r²SCAN gives LuIrBe (P-6m2, #187) an average volume per atom of 17 Å³ per atom. r²SCAN predicts that CrPd₇Si (P4/nmm, #129) has a total magnetic moment per atom of 0.0 μB per atom. GGA-PBE predicts that TaIr₃ (P6₃/mmc, #194) has a ρ_calc of 20.84 g/cm^3, an energy above the lowest-energy combination of other phases of 12 meV per atom, a cohesive energy of the solid of 8.21 eV/atom and a Fermi-level density of states of 0.37 per eV per atom. In the lab, TaIr3 (Pm-3m) shows a density of 20.6 g/cm³ (approximate). r²SCAN predicts that hexagonal LiZnSb (P63mc) has a rigidity modulus of 32 GPa and a Young's modulus of 78 GPa. r2SCAN+rVV10 predicts that TlPbCuO₂ (P-1, #2) has an average volume per atom of 19 Å³ per atom. r²SCAN gives Na₄SnO₄ (P-43m, #215) a ρ_calc of 3.55 g/cm^3, an energy above the lowest-energy combination of other phases of 232 meV per atom and a cohesive energy of the solid of 3.61 eV/atom. r2SCAN+U predicts that Mn2FeO6 (P1) has a maximum on-site magnetic moment of 3.84 Bohr magnetons, a magnetization of 0.13 T and an energy of the lowest non-ferromagnetic order relative to the ferromagnetic state of -20 meV per magnetic atom. G0W0@r2SCAN, before the exciton predicts that Li₂(ClO₂)(ClO₄) (Pmn2₁, #31) has a calculated fundamental gap from G0W0 without electron–hole interaction of 7.51 eV.